Calculations on orthorhombic FeAl$_{6}$(001) on hexagonal AlN(10$\bar{1}$0) with r2SCAN+rVV10 yield a shortest distance across of 1.90 Å and an interface dipole of 1.03 eV.

Calculations on bct In(001) on rhombohedral Ba$_{2}$PCl(10$\bar{1}$4) with r2SCAN+rVV10 yield a shortest distance across of 2.55 Å and an interface dipole of 1.54 eV.

Calculations on monoclinic Pd$_{5}$B$_{2}$(201) on rhombohedral B(10$\bar{1}$1), fit 2 with r2SCAN+rVV10 yield a shortest distance across of 1.76 Å.

Calculations on cubic Laves phase YPt$_{2}$(100) on orthorhombic SiSe$_{2}$(010) with r2SCAN+rVV10 yield a shortest distance across of 2.31 Å and an interface dipole of 0.0870 eV.

With r2SCAN+rVV10, we obtain for TiO$_{2}$(112) [I4$_{1}$/amd] on cubic AlP(100) a shortest distance across of 1.80 Å and an interface dipole of -1.06 eV.

With r2SCAN+rVV10, we obtain for Fm-3m Pt(110) on F-43m SiGe(110), fit 2 a shortest distance across of 2.28 Å and an interface dipole of 0.432 eV.

With r2SCAN+rVV10, we obtain for face-centered cubic Au(110) on cubic RbI(110), fit 4 a shortest distance across of 2.94 Å and an interface dipole of 1.49 eV.

With r2SCAN+rVV10, we obtain for hexagonal VB$_{2}$(10$\bar{1}$2) on cubic GaSb(100), fit 2 a shortest distance across of 2.33 Å and an interface dipole of -1.01 eV.

Calculations on P4/mmm FePd(100) on Pnnm PtO2(100) with r2SCAN+rVV10 yield a shortest distance across of 1.92 Å and an interface dipole of -3.16 eV.

Calculations on cubic MgAg(100) on orthorhombic AlGaN$_{2}$(010) [wurtzite (10-10)] with r2SCAN+rVV10 yield a shortest distance across of 2.29 Å and an interface dipole of -0.719 eV.

With r2SCAN+rVV10, we obtain for orthorhombic YGe$_{3}$(021) on cubic BeS(110) a shortest distance across of 2.22 Å and an interface dipole of -0.143 eV.

With r2SCAN+rVV10, we obtain for rhombohedral Ti$_{2}$O$_{3}$(11$\bar{2}$0) on B1 MgO(100) a shortest distance across of 1.99 Å and an interface dipole of 1.81 eV.

Calculations on fcc Cu(100) on rhombohedral InF$_{3}$(10$\bar{1}$4), fit 2 with r2SCAN+rVV10 yield a shortest distance across of 2.01 Å and an interface dipole of -2.68 eV.

Calculations on α-Co$_{2}$Si(100) on chalcopyrite CuAlTe$_{2}$(110) with r2SCAN+rVV10 yield a shortest distance across of 2.37 Å and an interface dipole of -0.787 eV.

With r2SCAN+rVV10, we obtain for tetragonal TiAl(110) on trirutile ZnSb$_{2}$O$_{6}$(101), fit 2 a shortest distance across of 1.80 Å and an interface dipole of -1.35 eV.

With r2SCAN+rVV10, we obtain for bct In(110) on cubic BP(110) a shortest distance across of 2.37 Å and an interface dipole of -1.38 eV.

With r2SCAN+rVV10, we obtain for Fm-3m Al(111) on I41/amd SrCu2O2(100) a shortest distance across of 1.70 Å and an interface dipole of 0.431 eV.

With r2SCAN+rVV10, we obtain for rhombohedral Sb(0001) on hexagonal AlN(11$\bar{2}$0) a shortest distance across of 2.21 Å and an interface dipole of -0.0215 eV.

Calculations on bct In(110) on orthorhombic ZnGeN$_{2}$(010) with r2SCAN+rVV10 yield a shortest distance across of 2.17 Å and an interface dipole of -0.629 eV.

With r2SCAN+rVV10, we obtain for I4/mmm Gd2BiO2(001) on Fm-3m NaCl(100) a shortest distance across of 3.08 Å and an interface dipole of 2.29 eV.

With r2SCAN+rVV10, we obtain for CsCl-type HoRh(110) on cubic KCl(100) a shortest distance across of 2.59 Å and an interface dipole of 2.30 eV.

Calculations on pyrite CuS$_{2}$(100) on tetragonal LaOCl(001) with r2SCAN+rVV10 yield a shortest distance across of 2.74 Å and an interface dipole of -0.113 eV.

Calculations on cubic PrH$_{2}$(111) on cubic BAs(111)B with r2SCAN+rVV10 yield a shortest distance across of 2.92 Å.

Calculations on P42/mnm MgF2(100) on Fd-3m C(110) with r2SCAN+rVV10 yield a shortest distance across of 2.80 Å.

With r2SCAN+rVV10, we obtain for P6422 TaSi2(10-11) on R-3c GaF3(01-12), fit 2 a shortest distance across of 1.82 Å and an interface dipole of -1.52 eV.

Calculations on cubic KCl(100) on cubic In$_{2}$O$_{3}$(100) with r2SCAN+rVV10 yield a shortest distance across of 2.49 Å.

Calculations on cubic C(111) on orthorhombic Ag$_{5}$SbS$_{4}$(010) with r2SCAN+rVV10 yield a shortest distance across of 1.83 Å.

With r2SCAN+rVV10, we obtain for orthorhombic Ir$_{2}$Si(010) on cubic AlSb(110) a shortest distance across of 2.37 Å and an interface dipole of 1.04 eV.

Calculations on face-centered cubic Au(110) on orthorhombic LaRhO$_{3}$(001) with r2SCAN+rVV10 yield a shortest distance across of 2.09 Å and an interface dipole of 0.472 eV.

Calculations on cubic CaO(100) on cubic Si(111), fit 3 with r2SCAN+rVV10 yield a shortest distance across of 1.75 Å.

With r2SCAN+rVV10, we obtain for rhombohedral Ni$_{3}$C(01$\bar{1}$2) on hexagonal Li$_{3}$As(0001) a shortest distance across of 2.26 Å and an interface dipole of 2.61 eV.

With r2SCAN+rVV10, we obtain for hexagonal WC(10$\bar{1}$0) on orthorhombic PtO$_{2}$(110) a shortest distance across of 1.37 Å and an interface dipole of -1.89 eV.